DFT results

formula	symmetry	case	theory	remark	result
MoVBiO7	P-1, #2	-	hybrid DFT (HSE06)	-	calculated E_gap 2.70 eV
MnIrTe	F-43m	-	DFT (r2SCAN)	-	net spin moment 1.34 μB per atom
MgLi6Te4	P-4m2, #115	-	DFT (r2SCAN)	-	density 3.49 g/cm³; formation energy with respect to competing phases 26 meV atom⁻¹; cohesive energy of the solid 2.99 eV/atom
Ga2Ir(110)	Fm-3m, #225	-	DFT (r2SCAN)	-	surface energy σ 1.22 J m⁻²
Pa4Ba5O15	P-3c1, #165	compare: mixture	DFT (PBEsol)	-	volume calculated with the PBEsol functional 16.84 A^3/atom; formation energy calculated with the PBEsol functional -3.382 eV/atom
BiYO3(0001)	R-3, #148	-	DFT (r2SCAN)	with the H2O split	H2O adsorption energy -0.55 eV
CdTi8B14Sb	Pmn21, #31	-	DFT (r2SCAN)	-	volume per atom 10.0 A^3/atom
V2F9	Cc	-	r²SCAN+U+rVV10	-	calculated direct gap E_g^dir 0.12 eV